Calculated properties

La6GdSe8 in Fm-3m / r²SCAN / magnetic moment: 0.48 μB/atom
Nb2MoIr3Co6 in Pmmm, -2.4% biaxial strain in the (001) plane / r²SCAN / magnetic moment: 0.32 μB/atom
Ti2Pt6B in Fm-3m / TM / magnetic moment: 0.31 μB/atom
anti-ThCr2Si2-type Gd2BiO2, -1% biaxial strain in the (001) plane / GGA-PBEsol / magnetic moment: 2.79 μB/atom
CrHfCN in I-4m2 / HSE12s / magnetic moment: 0.72 μB/atom
NaLi2CrF6 in R-3, on the lattice of NaLi2MoF6 / DSH / magnetic moment: 0.30 μB/atom
HfFeNi6 in P4/mmm, +2% uniaxial strain along [001] / GGA-PBEsol / magnetic moment: 0.59 μB/atom
Mn2Ge in P6_3/mmc, +2.25% biaxial strain in the (0001) plane, other dimensions held / GGA-PBEsol / magnetic moment: 1.47 μB/atom
SrMnO3 (strontium manganite) in R-3c / HISS (remark: not the ground state; doubtful) / magnetic moment: 0.60 μB/atom
MnFe2CoNi in Fmm2, +2% uniaxial strain along [010], other dimensions held / r²SCAN / magnetic moment: 2.12 μB/atom
LiCrTe2 in P-3m1 / PBEsol+SOC / magnetic moment: 0.75 μB/atom
CoIr2In3 in P-3m1 / GGA-PBEsol / magnetic moment: 0.14 μB/atom